Calculated properties

- rhombohedral TlGdSe2 (space group R-3m, No. 166): r²SCAN max. atomic moment 6.99 μB, saturation magnetisation μ_0M_s 0.00 T, energy gain of the FM state over the most stable alternative spin configuration -3 meV per magnetic atom
- monoclinic Lu2NiMnO6 (space group P2_1/c, No. 14): r²SCAN density ρ 8.89 g/cc, energy above the convex hull of competing phases -22 meV/atom, crystal binding energy relative to isolated atoms 6.19 eV atom⁻¹
- Ag2TaNbO6 (space group P21/c): HSE calculated Eg (direct) 2.94 eV
- tetragonal Cs2PtI4 (space group P4/mmm, No. 123): r2SCAN+rVV10 mean atomic volume 48.7 Å^3/atom
- orthorhombic RuSeS (space group Pmn2_1, No. 31): r²SCAN calculated band-gap energy 0.87 eV
- triclinic Mn4AsCl5 (space group P-1, No. 2): r2SCAN+U+rVV10 formation energy -1.21 eV atom⁻¹
- tetragonal CrGe2O6 (space group P4_2/mnm, No. 136): r2SCAN+U mean atomic volume 9.4 Å^3/atom
- tetragonal Pb2SnIF5 (space group P4mm, No. 99): optB86b-vdW mean atomic volume 19.3 Å^3/atom